Calculations on CuSrBaAs2 (No. 36) (+4.5% shear deformation between [001] and [010]) with DFT (r2SCAN) (remark: doubtful: it relaxed to a cell whose proportions differ from the given one's by over 8%) yield a lowest optical phonon at the zone centre (negative if imaginary) of 43.17 cm⁻¹. With SevenNet-l3i5 (machine-learned potential), we obtain for BiAlF6 (R-3) a bulk modulus of 13 GPa. With DFT (r2SCAN), we obtain for ZrScMg (No. 129) a volume of 23.4 Å³/atom. Calculations on ordered AuGaSe1.5S0.5 (No. 6) (same cell size and shape as Au2Al2Se3S) with HSE06+D3 yield a lowest optical phonon at the zone centre (negative if imaginary) of 41.95 cm⁻¹. With LMBJ, we obtain for CaPdO3 (C2/m) a mean electron mass of 2.50 m_e. With DFT (r2SCAN), we obtain for MnScRbCl6 (No. 149) (remark: without LO-TO splitting) a top optical phonon of 317 cm-1. With DFT (PBEsol), we obtain for BaSeI (No. 71) a shear modulus (Hill average) of 7.02 GPa, a Young's modulus (Hill average) of 18.84 GPa, a Poisson's ratio (Hill average) of 0.343, a longitudinal speed of sound in a polycrystal of 2.460 km/s and a transverse speed of sound in a polycrystal of 1.204 km/s. With DFT (r2SCAN), we obtain for Ga2Al2P3Sb (R3m) a hole mass (harmonic mean over directions) of 0.273 m_e.